Calculated properties

compound; space group; case; functional; remark; result
TiMoCu; P4/nmm; +0.75% biaxial strain in the (100) plane; EAM (force field); -; "total energy per atom referenced to zero strain 1.054 meV atom⁻¹; mean in-plane stress σ_∥ (positive = tensile) 1.437 GPa"
trigonal Al3AsSb2; P3m1; (0001) biaxial strain, ε_∥ = -2.4%, ε_⊥ = 0; MS0; -; "total energy per atom referenced to zero strain 15.74 meV atom⁻¹; mean in-plane stress σ_∥ (positive = tensile) -3.988 GPa"
hexagonal lithium peroxide; P63/mmc; (10-10) biaxial strain, ε = +1.6%; GGA-PBEsol; -; "total energy per atom referenced to zero strain 1.995 meV atom⁻¹; mean in-plane stress σ_∥ (positive = tensile) 2.576 GPa"
triclinic ZnPbSn2P3Sb; P1; (100) biaxial strain, ε = +1%; GAM; -; "total energy per atom referenced to zero strain 0.910 meV atom⁻¹; mean in-plane stress σ_∥ (positive = tensile) 0.516 GPa"
monoclinic Sn5GeSi3C3; Cm; (010) biaxial strain, ε_∥ = +2%, ε_⊥ = 0; CHGNet 0.3.0 (machine-learned potential); -; "total energy per atom referenced to zero strain 11.27 meV atom⁻¹; mean in-plane stress σ_∥ (positive = tensile) 3.799 GPa"
Na4RaP2; R-3m; -1% uniaxial strain along [1-100]; GGA-PBEsol; -; "total energy per atom referenced to zero strain 0.479 meV atom⁻¹; uniaxial stress (+ tensile, − compressive) -0.585 GPa"
triclinic Cd4Zn2Se2Te3S; P1; (100) biaxial strain, ε = +2%; MACE-MPA-0 (machine-learned potential); -; "total energy per atom referenced to zero strain 5.822 meV atom⁻¹; mean in-plane stress σ_∥ (positive = tensile) 1.506 GPa"
tetragonal BaGaAlSe4; P4/nbm; (001) biaxial strain, ε = -0.75%; r²SCAN; -; "total energy per atom referenced to zero strain 0.623 meV atom⁻¹; mean in-plane stress σ_∥ (positive = tensile) -0.461 GPa"
orthorhombic Mo2TiSi3; Amm2; under uniaxial strain of +1.5% in the [010] direction; MACE-MPA-0 (machine-learned potential); -; "total energy per atom referenced to zero strain 3.842 meV atom⁻¹; uniaxial stress (+ tensile, − compressive) 5.768 GPa"
rhombohedral BeZnSTe; R3m; under uniaxial strain of -0.8% in the [0001] direction; r²SCAN; -; "total energy per atom referenced to zero strain 0.536 meV atom⁻¹; uniaxial stress (+ tensile, − compressive) -0.999 GPa"
trigonal RaSr2Se3; P-3m1; (11-20) biaxial strain, ε = +2%; PET-MAD-S 1.6 (machine-learned potential); -; "total energy per atom referenced to zero strain 6.223 meV atom⁻¹; mean in-plane stress σ_∥ (positive = tensile) 1.405 GPa"
Cd2HgSeTe2; Cm; +1.12% shear strain between [001] and [010]; LDA; -; "total energy per atom referenced to zero strain 0.250 meV atom⁻¹; shear stress 0.233 GPa"
trigonal Zn4SSe3; P3m1; (0001) biaxial strain, ε = -1.5%; r²SCAN+SOC; -; "total energy per atom referenced to zero strain 4.411 meV atom⁻¹; mean in-plane stress σ_∥ (positive = tensile) -2.189 GPa"
orthorhombic SrZn2O3; Immm; (001) biaxial strain, ε = -4.5%; rigid-ion Morse (force field); -; "total energy per atom referenced to zero strain 35.65 meV atom⁻¹; mean in-plane stress σ_∥ (positive = tensile) -11.42 GPa"
triclinic AlPS3Se; P1; (001) biaxial strain, ε = +0.8%; GGA-PBEsol; -; "total energy per atom referenced to zero strain 0.178 meV atom⁻¹; mean in-plane stress σ_∥ (positive = tensile) 0.156 GPa"
ilmenite-type calcium stannate; -; under uniaxial strain of -2% in the [11-20] direction; GGA-PBEsol; -; "total energy per atom referenced to zero strain 2.630 meV atom⁻¹; uniaxial stress (+ tensile, − compressive) -3.080 GPa"
rock-salt aluminum nitride; -; (001) biaxial strain, ε = +0.5%; GGA-PBEsol; -; "total energy per atom referenced to zero strain 0.608 meV atom⁻¹; mean in-plane stress σ_∥ (positive = tensile) 2.402 GPa"
orthorhombic IrPdO4; Cmmm; (001) biaxial strain, ε_∥ = +2.25%, ε_⊥ = 0; GGA-PBEsol; doubtful; "total energy per atom referenced to zero strain 14.58 meV atom⁻¹; mean in-plane stress σ_∥ (positive = tensile) 9.093 GPa"
triclinic TlTeS; P1; (001) biaxial strain, ε = +1.5%; rev-vdW-DF2; -; "total energy per atom referenced to zero strain 1.127 meV atom⁻¹; mean in-plane stress σ_∥ (positive = tensile) 0.359 GPa"
Bi5SbWO12; P1; +1.5% biaxial strain in the (010) plane; CHGNet 0.3.0 (machine-learned potential); -; "total energy per atom referenced to zero strain 1.638 meV atom⁻¹; mean in-plane stress σ_∥ (positive = tensile) 1.230 GPa"
ZrSi2C3; Imm2; +3% uniaxial strain along [010], other dimensions held; PET-OMAD-S (machine-learned potential); -; "total energy per atom referenced to zero strain 10.91 meV atom⁻¹; uniaxial stress (+ tensile, − compressive) 9.215 GPa"
trigonal ZrSn3S7Se; P3m1; +3.38% shear deformation between [11-20] and [1-100]; PET-MAD-S 1.6+D3(BJ) (machine-learned potential); -; "total energy per atom referenced to zero strain 3.764 meV atom⁻¹; shear stress 1.528 GPa"
Al3GaO4; P1; +2.4% uniaxial strain along [001], other dimensions held; SCAN+rVV10; -; "total energy per atom referenced to zero strain 4.862 meV atom⁻¹; uniaxial stress (+ tensile, − compressive) 4.606 GPa"
MgZnTe2; Pmc21; +2.4% biaxial strain in the (100) plane, other dimensions held; CHGNet 0.3.0 (machine-learned potential); -; "total energy per atom referenced to zero strain 9.088 meV atom⁻¹; mean in-plane stress σ_∥ (positive = tensile) 1.839 GPa"
Pt3TeS5; Cm; -3% uniaxial strain along [010]; r²SCAN+D3(BJ); -; "total energy per atom referenced to zero strain 7.886 meV atom⁻¹; uniaxial stress (+ tensile, − compressive) -4.165 GPa"
tetragonal Pb3Sn2SeTe4; I4mm; +2.4% uniaxial deformation along [100], cell otherwise fixed; PET-OMAD-S (machine-learned potential); -; "total energy per atom referenced to zero strain 3.841 meV atom⁻¹; uniaxial stress (+ tensile, − compressive) 1.593 GPa"
Co2HfSi2; I4/mmm; -1% biaxial strain in the (110) plane; PET-OMat-S (machine-learned potential); -; "total energy per atom referenced to zero strain 3.204 meV atom⁻¹; mean in-plane stress σ_∥ (positive = tensile) -3.926 GPa"
zinc-blende ZnSe; F-43m; +2% biaxial strain in the (110) plane, other dimensions held; GGA-PBEsol; -; "total energy per atom referenced to zero strain 7.663 meV atom⁻¹; mean in-plane stress σ_∥ (positive = tensile) 2.801 GPa"
orthorhombic SiC (silicon carbide); Imm2; (100) biaxial strain, ε = -0.8%; Tersoff (force field); doubtful: it relaxed to a cell whose proportions differ from the given one's by over 8%; "total energy per atom referenced to zero strain 3.173 meV atom⁻¹; mean in-plane stress σ_∥ (positive = tensile) -6.108 GPa"
tetragonal MgCd2HgSe4; I-42m; (001) biaxial strain, ε = +2.4%; r²SCAN; -; "total energy per atom referenced to zero strain 4.049 meV atom⁻¹; mean in-plane stress σ_∥ (positive = tensile) 0.936 GPa"
monoclinic SrLi2GeS2Se2; C2; (001) biaxial strain, ε_∥ = +2%, ε_⊥ = 0; PET-OMat-S+D3(BJ) (machine-learned potential); -; "total energy per atom referenced to zero strain 5.398 meV atom⁻¹; mean in-plane stress σ_∥ (positive = tensile) 1.898 GPa"
tetragonal Rb2NaInF6; I4/m; (110) biaxial strain, ε = +1.2%; r²SCAN; doubtful; "total energy per atom referenced to zero strain 1.344 meV atom⁻¹; mean in-plane stress σ_∥ (positive = tensile) 1.071 GPa"